Calculated properties

Calculations on interstitial hydrogen in amorphous indium hafnium zinc oxide (In:Hf:Zn = 3:1:2) with r2SCAN (remark: a learned potential made the glass; not checked against measurements; the RPA puts such levels lower in energy) yield a sample-to-sample standard deviation of the transition level ε(+1/-1) between the lowest-energy sites of the respective charge states, with only the hydride counted at q = -1 of 0.13 eV.